Computed values

| Crystal | Theory | net magnetic moment μ [Bohr magnetons per atom] |
|---|---|---|
| perovskite-type CErRh3 | revPBE+U | 0.60 |